When amorphous Ga2O3 on InGaAs2 is calculated with r2SCAN with hybrid band edges (remark: a learned potential made the glass; this method failed its lab check), the electron injection barrier is 0.755 eV and the hole injection barrier is 3.411 eV.
Measurements on Cu on Ga2O3 (β) find a Schottky barrier for electrons of 1.13 eV (n-type, doping 5-8E18 per cm3, e-beam evaporated contact, ideality factor 1.53, I-V). We ran r2SCAN with HSE06 band edges on the Cu/β-Ga₂O₃(010) interface (remark: this method failed its lab check) and found that its n-type barrier height is 1.31 eV and its p-type barrier height is 2.87 eV.
We ran r2SCAN+rVV10 with HSE06 band edges on monolayer SnS₂ in contact with Ru(101̄1) (remark: the sheet didn't stay whole; this method failed a lab check: a barrier's change between two contacts, against spectra) and found that its n-type barrier height is 0.897 eV and its p-type barrier height is 1.566 eV.
When a hexagonal Y₅Ge₃(0001) contact to hexagonal WSe₂(0001) is calculated with r2SCAN+rVV10 with HSE06 band edges (remark: this method failed a lab check: a barrier's change between two metals on one substrate), the n-type barrier height is 0.40 eV and the p-type barrier height is 1.02 eV.
We ran r2SCAN with hybrid band edges on amorphous Ca₀.₅Ti₀.₅O₁.₀₉N₀.₂₇/4H-SiC (remark: a learned potential made the glass; this method failed a lab check: barrier for electrons) and found that its electron injection barrier is -0.073 eV.
When Ag(111) on Bi2O3(−101) (bismite structure) is calculated with r2SCAN+rVV10 with HSE06 band edges, the n-type barrier height is 1.55 eV.
We ran r2SCAN+rVV10 with HSE06 band edges on a film of Al(111) on Zr-terminated SrZrO₃(101) (orthorhombic perovskite structure) and found that its n-type barrier height is 1.37 eV.
We ran r2SCAN+rVV10 with HSE06 band edges on I41/amd MoB(001) on P63mc CdSe(10-10) (remark: this method failed a lab check: a barrier's change between two metals on one substrate) and found that its n-type barrier height is 0.11 eV and its p-type barrier height is 1.35 eV.
When the VB₂/AlGaN₂(0001̄) interface is calculated with r2SCAN with HSE06 band edges (remark: this method failed its lab check), the n-type barrier height is 1.73 eV and the p-type barrier height is 2.45 eV.
When P-62m Pd2Ge(10-11) on P-4m2 HgCdTe2(001) [zincblende (100)] is calculated with r2SCAN+rVV10 with HSE06 band edges (remark: this method failed a lab check: a barrier's change between two metals on one substrate), the n-type barrier height is -0.22 eV and the p-type barrier height is 0.65 eV.
When S in place of Si at the interface of MoSi2(110) on Si(001) (1.12×10¹⁴ per cm²) is calculated with HSE06 (remark: a lone dopant may differ; an idealized interface; the same calculation in r2SCAN failed its lab check), the Schottky barrier height for electrons, φBn is 0.40 eV and the ΦBp is 0.75 eV.
When P42/mnm CoGa3(001) on Pbam PbZrO3(001) is calculated with r2SCAN+rVV10 with HSE06 band edges (remark: this method failed a lab check: a barrier's change between two metals on one substrate), the n-type barrier height is 1.05 eV and the p-type barrier height is 2.49 eV.